DFT results

Task: estimate the r2SCAN+rVV10 result for Ta2O5-La2O3 glass (25 mol% La2O3, balance Ta2O5) (remark: a learned potential made the glass).
Answer: density 7.588 g/cm³, Young's modulus 92.1 GPa, mean coordination of the cations 6.28, mean bond length 2.138 Å and formation energy -3.24 eV/atom